Computed values

Crystal; Symmetry; Functional; Theoretical least direct gap by G0W0 with spin-orbit coupling [eV]; Theoretical excess of the least direct gap over the band gap by G0W0 with spin-orbit coupling [eV]
ZnGaAsTe; Pmn2_1; G₀W₀@r²SCAN (with r²SCAN's spin-orbit coupling added); 1.49; 0.00